DFT results

KCoCl$_{4}$ [C2/c] by r²SCAN -> mean atomic volume 26.0 A^3/atom
AuMo3SeI5 [P-1], no spin by r²SCAN -> calculated density 4.93 g/cm^3, crystal binding energy relative to isolated atoms 3.34 eV per atom
Fe2Se3 [C2/m] by r²SCAN -> mean atomic volume 26.1 A^3/atom
rubidium chloride (RbCl) [Pm$\bar{3}$m] by HSE -> calculated energy gap 6.19 eV; vs experimental value: RbCl (rocksalt, Fm-3m): band gap = 8.2 eV (80 K, direct, Γ15(3/2)-Γ1 interband threshold, optical absorption)
Cs$_{3}$Cu$_{2}$Br$_{5}$ [Cmcm] by r2SCAN+rVV10 -> calculated energy gap 2.41 eV
FeTi$_{2}$VO$_{7}$ [P$\bar{1}$] by r2SCAN+U -> heat of formation -2.74 eV per atom
PaUHf [P6$_{3}$/mmc] by r²SCAN -> calculated density 15.89 g/cm^3, crystal binding energy relative to isolated atoms 6.04 eV per atom, total DOS at the Fermi energy 0.662 per eV per atom
Li$_{2}$Mn$_{2}$OS$_{2}$ [I4/mmm] by HSE -> calculated energy gap 2.70 eV